Task: estimate the r²SCAN result for a (10-11)-oriented surface of rhombohedral Mn3Sn2 (space group R-3m, rhombohedral) (4.5 Å film) (remark: not the ground state).
Answer: average DOS within approximately ±0.2 eV of the Fermi level 0.562 states/eV per atom, electron spin polarization in an energy window around EF -14.01 % and max. atomic spin moment ms 4.188 Bohr magnetons

Q: What does r²SCAN give for a (100)-oriented surface of tetragonal Ni2CuIn (space group I-4m2, tetragonal) (3.7 Å film)?
A: The average DOS within approximately ±0.2 eV of the Fermi level is 0.974 states/eV per atom.

Task: estimate the r²SCAN result for a (010)-oriented surface of monoclinic Sr3In4Ge2 (space group C2/m, monoclinic) (4.6 Å film).
Answer: average DOS within approximately ±0.2 eV of the Fermi level 0.767 states/eV per atom

Q: What does TM give for a (100)-oriented surface of tetragonal NbPd8 (space group I4/mmm, tetragonal) (16.5 Å film)?
A: The average DOS within approximately ±0.2 eV of the Fermi level is 0.942 states/eV per atom.

Q: What does vdW-DF give for a (110) film of LaYRuCu (about 7 Å thick, with Ni for the outermost Cu) (remark: doubtful)?
A: The average DOS within approximately ±0.2 eV of the Fermi level is 0.636 states/eV per atom.

Task: estimate the v2-sregTM result for a (11-20)-oriented surface of hexagonal TiPdGe (space group P6_3mc, hexagonal) (8.4 Å film).
Answer: average DOS within approximately ±0.2 eV of the Fermi level 0.709 states/eV per atom

Q: What does HSE06 give for a (010)-oriented surface of orthorhombic Hf6In5Sb (space group Cmmm, orthorhombic) (6.6 Å film)?
A: The average DOS within approximately ±0.2 eV of the Fermi level is 0.700 states/eV per atom.

Q: What does r²SCAN give for a (100)-oriented surface of tetragonal BaYBi (space group I4/mmm, tetragonal) (7.3 Å film)?
A: The average DOS within approximately ±0.2 eV of the Fermi level is 1.062 states/eV per atom.

Q: What does PBEsol give for a (100)-oriented surface of tetragonal PtAuCuIn (space group I-4m2, tetragonal) (9.9 Å film) (remark: doubtful)?
A: The average DOS within approximately ±0.2 eV of the Fermi level is 0.429 states/eV per atom.

Task: estimate the PBEsol result for the (11-20) surface of RuNi2Cu (space group R3m) (7.7 Å film).
Answer: average DOS within approximately ±0.2 eV of the Fermi level 1.490 states/eV per atom, electron spin polarization in an energy window around EF -26.57 % and max. atomic spin moment ms 0.568 Bohr magnetons

Task: estimate the HSEsol+SOC result for a (001) film of Y2PtSi (about 7 Å thick (on the ordered crystal's own axes), with Sc for the outermost Y).
Answer: average DOS within approximately ±0.2 eV of the Fermi level 0.258 states/eV per atom

Task: estimate the LDA result for the (100) surface of Si2C (space group I-4m2) (9.7 Å film).
Answer: average DOS within approximately ±0.2 eV of the Fermi level 0.153 states/eV per atom

Q: What does HSE06 give for tetragonal Sc4CoNi3 (space group P4/mmm, tetragonal)?
A: The average DOS within approximately ±0.2 eV of the Fermi level is 0.404 states/eV per atom, the electron spin polarization in an energy window around EF is 14.34 % and the max. atomic spin moment ms is 1.463 Bohr magnetons.

Task: estimate the HSEsol result for a (100)-oriented surface of tetragonal CaNiPN (space group P4/nmm, tetragonal) (5.4 Å film).
Answer: average DOS within approximately ±0.2 eV of the Fermi level 0.251 states/eV per atom

Task: estimate the HISS+SOC result for a (100)-oriented surface of tetragonal Nb2Au (space group P4/nmm, tetragonal) (8.4 Å film).
Answer: average DOS within approximately ±0.2 eV of the Fermi level 0.433 states/eV per atom

Q: What does PBEsol give for a (110) film of Sr2Ni3 (about 9 Å thick)?
A: The average DOS within approximately ±0.2 eV of the Fermi level is 0.997 states/eV per atom.